PET-OMAD-S (machine-learned potential) run on AgCuAl6 in Cmmm finished: bulk modulus B0 = 84 GPa